First-principles data

## Zr2Pr2O5S2 (space group I4/mmm, #139), at 2.5 GPa
DFT (r2SCAN) results
largest local magnetic moment (spin contribution): 1.867 μ_B

## CuFr2Cl5 (space group P4/mmm, #123), +0.75% biaxial strain in the (001) plane
DFT-PBEsol results
remark: doubtful: the k-mesh, or the interpolation on it, may be too coarse
largest local magnetic moment (spin contribution): 0.290 μ_B